Computed values

DFT-LDA predicts that C3GeSi4 (P-43m) has a calculated band gap of 0.00 eV.
r²SCAN predicts that In2AlAs3 (I-4m2) has a calculated band gap of 0.79 eV.
MACE-MPA-0+D3(BJ) (machine-learned potential) gives alpha-BeCl2 (Ibam) (+2% biaxial strain in the (100) plane, other dimensions held) (remark: without LO-TO splitting) a top optical phonon of 664 cm-1.
r²SCAN predicts that CsCl-type caesium hydride (+1.5% shear strain between [110] and [001]) has a calculated smallest direct gap of 3.131 eV. Experimentally, CsH (Fm-3m) has a band gap of 4.4 eV (at zero pressure).
DFT-LDA gives NaGe (Fd-3m) a calculated band gap of 0.00 eV.
GGA-PBE predicts that elemental gallium (Cmce) has a density of states within about 0.2 eV of the Fermi level of 0.225 states/eV per atom.
HSE predicts that Hf2O8TaV (Cmm2) has a net moment of 0.17 μB/atom.
PET-OMat-S (machine-learned potential) predicts that GeIr3PtSi3 (Pm) has a volume of 15.1 Å³/atom.
r²SCAN predicts that Y2InGaS6 (P-6m2) (at 1.5 GPa) has a change in volume of -1.843 %.
PBE+rVV10L predicts that MoSi6W2 (Fmmm) (remark: doubtful) has a density of states within about 0.2 eV of the Fermi level of 0.083 states/eV per atom.
MACE-MPA-0 (machine-learned potential) gives Al2NbO6Sr (P4/mmm) a bulk modulus of 186 GPa.
PET-MAD-S 1.6 (machine-learned potential) gives ZrTa3Si4 (Pm) a lowest optical phonon at the zone centre (negative if imaginary) of 112.8 cm⁻¹.